DFT (PBEsol) predicts that interstitial F in a stack of amorphous Ta₂O₅ between TiN(001) electrodes with 5.2 extra O per nm² (interface 1, 2.0 Å from the electrode's surface plane, 8.6×10¹³ /cm²) (remark: one site in one model; only its sign was checked against measurements) has an electron injection barrier shift (positive = EWF increase) of 0.15 eV.

r2SCAN+rVV10 predicts that a wurtzite Al₀.₇₅Y₀.₂₅N(0001) capacitor with short-circuited W(110) electrodes (8 ML (cation planes), zigzag-chain ordering of the minority cation, bcc W coherently strained to the film, one domain) (remark: not checked against measurements) has an average out-of-plane polar off-centering of cations relative to anions in the bulk of 0.57 Å.

HSE06 hybrid DFT predicts that interstitial chlorine in amorphous indium gallium zinc oxide (In:Ga:Zn = 1:1:2) (EF = E_CBM, μ = ½E(Cl₂)) (remark: a learned potential made the glass; not checked against measurements) has a std. dev. of formation energy over sites, q = -1 of 0.38 eV.

CCSD(T)//ωB97X-D3(BJ) predicts that AlH(CH₃)₂ + CH₃C(O)OH → Al(CH₃C(O)O)(CH₃)₂ + H₂ (protonolysis, gas phase) (remark: the same calculation in ωB97M-V missed its lab check on activation energies) has a ΔH‡(298 K) relative to separated reactants on the singlet surface of -111.9 kJ/mol.

r2SCAN+rVV10//rev-vdW-DF2 gives the reaction Rh(Me-amd)(CO)* → Rh(Me-amd)* + CO* on Si-terminated MnP-type RhSi(011) (axes b < a < c) precovered with 15.2 Si per nm² (1.58 nm² cell, Me-amd: N,N'-dimethylacetamidinate) (remark: the same calculation in rev-vdW-DF2 missed its lab check on clean surfaces' barriers; the barrier may be far too high, as the path may not begin at the reactant's lowest pose; the surface itself rearranges) an ETS(covered) − ETS(clean), both relative to the gas phase of -0.94 eV.

a mean-field microkinetic model on rev-vdW-DF2 (worse than guessing on published processes) gives thermal ALD of TiSi2 on Si/Ti-terminated C54-TiSi2(131) (axes a < b < c) from Ti(N(CH3)2)3Cp, then SiH4, then H2 (doses: 10 Pa for 2 s then 100 Pa for 10 s then 100 Pa for 10 s, with 5 s purges) (remark: this model missed its lab check; the precursor already loosens a ligand as it lands; the model has no sink for the precursor's carbon, so any that stays limits growth; saturation is unsure, as dense layers rebuild the surface; no growth of TiSi2, with solid Si3N4 favoured; that may be false, as this functional puts deposition too far uphill) a net Si deposition per ALD cycle at 300 °C of 0.043 atoms/nm² and a net Ti deposition per ALD cycle at 300 °C of 0.021 atoms/nm².

rev-vdW-DF2 predicts that the band of the symmetric N-C stretch of CH3 bonded to N (3 modes per cell) at the reacting site after the step La-O-H* + Hf(NMe2)4 → La-O-Hf(NMe2)3* + HNMe2 (earlier: LaCp3 binds at O-H and loses Cp as CpH, then H2O replaces the grafted group's Cp with OH, releasing CpH (twice)) on α-cristobalite SiO2(101) with 4.9 single silanols per nm² (1.6 nm² cell) (remark: such values missed their lab check in r2SCAN+rVV10; other bonds also changed, which the equation doesn't show; the product may have lower forms) has an intensity-weighted average harmonic wavenumber of 935 cm^-1.

r2SCAN on HSE06 geometries gives a Cr dopant on a Zr site (Cr(Zr)) in monoclinic ZrO₂ (charge +1, spin 1/2, about C1 symmetry, nucleus: Cr with 6 O at 1.62 to 2.28 Å, part of the defect and with the most spin) a site spin magnetisation (Voronoi-cell integration) of 1.128 electrons.

r2SCAN-D4//ωB97X-D3(BJ) gives gaseous RhO(C2H4)2(acac) (acac: acetylacetonate) (remark: the singlet is spin-contaminated, so the true gap may be twice this) a relative energy of the singlet (triplet taken as zero) of 34.6 kJ/mol.

r2SCAN meta-GGA gives the (0001) surface plane of hexagonal beryllium oxide BeO (space group P6₃mc) (21.9 Å WZ slab, stepped termination (2D cell 5.39 Å, 5.39 Å, 60°), Be site 2.05 Å inward of one face's outermost atom) (remark: may depend on the slab's thickness) a q_Bader of 1.73 e and a d_min(Be-O) of 1.557 Å.

DD-PBE0 on HSE06 geometries gives a Co dopant on an In site (Co(In)) in bixbyite In₂O₃ (charge -1, spin 3/2, on the In site with 6 O at a mean 2.19 Å, about C2 symmetry, nucleus: In with 6 O at 2.16 to 2.21 Å, 3.78 Å from the atom with the most spin, mean of 2 alike) an e²Qq/h of ¹¹⁵In of 155 MHz and a site spin magnetisation (Voronoi-cell integration) of 0.002 electrons.

RPBE on rescaled rev-vdW-DF2 geometries predicts that the TiSi(210) slab with one Ni atom substituted at the Ti site 3.1 Å below its Si/Ti-terminated surface (axis convention b < c < a) (remark: the same calculation in rev-vdW-DF2 missed its lab check on pure metals) has a substitutional defect formation energy E_f (μ_Ni from ferromagnetic bulk Ni, μ_Ti from bulk Ti) of 2.00 eV and an energy of segregation from the corresponding site 5.1 Å deep to this site (negative if favorable) of -0.05 eV.